First-principles data

## DyBi2O4Cl [P4/mmm, #123]
r2SCAN + spin-orbit coupling results
intrinsic conductivity per unit relaxation time (σ/τ) at T = 900 K: 0.00020 ×10¹⁸ per Ω m s

## AgZnGaTe3 [Cm, #8]
r2SCAN + spin-orbit coupling results
remark: The undoped crystal's own electrons and holes change the coefficient by 10 μV/K or more up to 10¹⁸ per cm³ at 600 K and up to 10¹⁹ at 900 K, and the second set's often at heavier doping and lower temperature too. Those values, of which some even have their sign reversed, hang on the gap, and on giving electrons and holes the same relaxation time. r2SCAN usually makes a gap too narrow. HSE06 gives these bands a gap of 0.83 eV
intrinsic conductivity per unit relaxation time (σ/τ) at room temperature: 0.00023 ×10¹⁸ per Ω m s
intrinsic conductivity per unit relaxation time (σ/τ) at T = 600 K: 0.050 ×10¹⁸ per Ω m s
intrinsic conductivity per unit relaxation time (σ/τ) at T = 900 K: 0.42 ×10¹⁸ per Ω m s

## MgZrN2 [R-3m]
r2SCAN + spin-orbit coupling results
σaa/τ at zero doping and T = 900 K: 0.0025 ×10¹⁸ per Ω m s
intrinsic σ/τ along c at 900 K: 0.0025 ×10¹⁸ per Ω m s

## CaC6 [R-3m]
HSE06 + spin-orbit coupling results
σaa/τ at zero doping and T = 300 K: 1100 ×10¹⁸ per Ω m s
σaa/τ at zero doping and T = 600 K: 1100 ×10¹⁸ per Ω m s
σaa/τ at zero doping and T = 900 K: 1100 ×10¹⁸ per Ω m s
intrinsic σ/τ along c at room temperature: 250 ×10¹⁸ per Ω m s
intrinsic σ/τ along c at 600 K: 250 ×10¹⁸ per Ω m s
intrinsic σ/τ along c at 900 K: 250 ×10¹⁸ per Ω m s